First-principles data

HSE06 predicts that CaSnO3 (R-3) (-1.5% biaxial strain in the (0001) plane) has a calculated smallest valence-to-conduction band gap at the same k-point of 5.302 eV, a direction-averaged hole mass m_h (harmonic mean) of 2.120 m₀, an E_strain of 6.319 meV/atom and a mean in-plane stress σ_∥ (positive = tensile) of -4.870 GPa. HSE06+D3(BJ) gives HfSnS3Se (Cm, #8) (-1.6% axial strain in the [010] direction) (remark: doubtful) a calculated smallest valence-to-conduction band gap at the same k-point of 1.157 eV. HSE06 predicts that LaLuN2 (P4/mmm, #123) (remark: doubtful) has a calculated smallest valence-to-conduction band gap at the same k-point of 0.492 eV. r²SCAN+rVV10 gives FeN3O3Br (P63mc, #186) (P = 1 GPa) a calculated smallest valence-to-conduction band gap at the same k-point of 1.499 eV.